Simulation summary

formula & symmetry & functional & direction-averaged hole mass [m0] \\
\hline
Sb2O3 & Fd-3m & r2SCAN, averaged at 300 K & 4.38 \\